First-principles data

When Mg7S3Se2Te2 (No. 44) is calculated with PBE, the density is 2.981 g/cm³, the mean distance to the nearest neighbour is 2.550 Å, the lattice constant a is 4.249 Å, the lattice constant b is 29.99 Å, the lattice constant c is 5.940 Å and the mean distance from the Mg site to its 4 nearest neighbours is 2.606 Å. We ran PBE on Y2PN (P4/mmm) and found that its density is 4.867 g/cm³, its mean distance to the nearest neighbour is 2.663 Å, its lattice constant a is 3.766 Å, its lattice constant c is 5.359 Å and its mean distance from the Y site to its 6 nearest neighbours is 2.669 Å. When NbTa2N3 (No. 155) is calculated with LDA, the density is 13.16 g/cm³, the mean distance to the nearest neighbour is 2.198 Å, the lattice constant a is 5.042 Å, the lattice constant c is 8.545 Å and the mean distance from the Nb site to its 6 nearest neighbours is 2.208 Å. We ran PBEsol on Ti2MoWFe8 (P3m1) (remark: doubtful) and found that its density is 9.689 g/cm³, its mean distance to the nearest neighbour is 2.410 Å, its lattice constant a is 4.628 Å, its lattice constant c is 7.598 Å and its mean distance from the Ti site to its 16 nearest neighbours is 2.745 Å. We ran PBEsol on corundum-type Mn2O3 (R-3c) (remark: not the ground state) and found that its density is 5.594 g/cm³, its mean distance to the nearest neighbour is 1.944 Å, its lattice constant a is 4.899 Å, its lattice constant c is 13.53 Å and its shortest distance from Mn to another atom is 1.944 Å. When it is measured, a = 5.04, c = 14.12 Å (corundum). When Mn2O3 (bixbyite, Tl2O3 type, Ia-3) is measured, the density is 5.032 g/cm³ (298 K, X-ray density). When Bi2AuSb2 (No. 41) is calculated with PBEsol, the density is 10.38 g/cm³, the mean distance to the nearest neighbour is 2.878 Å, the lattice constant a is 6.590 Å, the lattice constant b is 12.81 Å, the lattice constant c is 6.508 Å and the mean distance from the Bi site to its 4 nearest neighbours is 3.101 Å. We ran PBEsol on Co2VSi6 (No. 164) and found that its density is 4.666 g/cm³, its mean distance to the nearest neighbour is 2.297 Å, its lattice constant a is 3.623 Å, its lattice constant c is 10.56 Å and its mean distance from the V site to its 8 nearest neighbours is 2.573 Å. When Cd2Cl3Br (No. 156) is calculated with PBE+D3(BJ), the density is 4.371 g/cm³, the mean distance to the nearest neighbour is 2.680 Å, the lattice constant a is 3.892 Å and the mean distance from the Cd site to its 6 nearest neighbours is 2.689 Å. When 3R graphite (C) (initial symmetry C2/m) is calculated with rVV10, the density is 2.237 g/cm³, the mean distance to the nearest neighbour is 1.426 Å, the lattice constant a is 2.470 Å and the shortest distance from C to another atom is 1.426 Å. Experiment gives it a = 2.456 Å (3R graphite, X-ray powder diffraction). Experiment gives C (phase not stated) a density of 3.52 g/cm³ (single crystal, 298 K, listed as crystal). We ran PBEsol on Na6CTe (No. 187) and found that its density is 2.312 g/cm³, its mean distance to the nearest neighbour is 2.690 Å, its lattice constant a is 5.033 Å, its lattice constant c is 9.090 Å and its mean distance from the Te site to its 11 nearest neighbours is 3.318 Å. We ran rev-vdW-DF2 on SnO (Pmn21) and found that its density is 5.874 g/cm³, its mean distance to the nearest neighbour is 2.149 Å, its lattice constant a is 3.365 Å, its lattice constant b is 5.863 Å, its lattice constant c is 3.860 Å and its shortest distance from Sn to another atom is 2.149 Å. Experiment gives SnO (black tetragonal, P4/nmm) a density of 6.32 g/cm³. When Na4GeO3 (No. 9) is calculated with r2SCAN, the density is 2.930 g/cm³, the mean distance to the nearest neighbour is 2.066 Å, the lattice constant a is 5.617 Å, the lattice constant b is 16.03 Å, the lattice constant c is 5.713 Å and the β of the conventional cell is 110.5 °. We ran PBE on Sn2Cs2Cl3Br3 (No. 99) and found that its density is 3.695 g/cm³, its mean distance to the nearest neighbour is 3.071 Å, its lattice constant a is 5.757 Å and its lattice constant c is 11.52 Å. We ran PBEsol on zinc-blende ZnS (No. 216) (+1.5% equibiaxial strain in (001)) and found that its density is 4.166 g/cm³, its mean distance to the nearest neighbour is 2.328 Å, its shortest distance from S to its first shell of neighbours is 2.328 Å, its longest distance from S to its first shell of neighbours is 2.328 Å and its strain normal to the (001) plane is -1.845 %. When unstrained ZnS (sphalerite, F-43m) is measured, the density is 4.1 g/cm³. When ZrSi4C5 (No. 44) is calculated with PBE, the density is 3.777 g/cm³, the mean distance to the nearest neighbour is 1.922 Å, the lattice constant a is 3.177 Å, the lattice constant b is 16.34 Å, the lattice constant c is 4.466 Å and the mean distance from the Zr site to its 4 nearest neighbours is 2.167 Å. We ran rev-vdW-DF2 on CdSiF6 (No. 123) and found that its density is 3.036 g/cm³, its mean distance to the nearest neighbour is 1.849 Å, its lattice constant a is 4.012 Å and its mean distance from the Cd site to its 4 nearest neighbours is 2.006 Å.